r2SCAN+rVV10//rev-vdW-DF2 predicts that CFO* dissociation to CF* + O* at the (100) surface of rhodium (remark: the same calculation in rev-vdW-DF2 missed its lab check) has an activation barrier from the adsorbed reactant of 1.14 eV.